First-principles data

r²SCAN+rVV10 run on ordered K1.5Na0.5SO4 in P-3m1 (remark: without LO-TO splitting) finished: highest-frequency Γ mode without LO–TO splitting = 1211 1/cm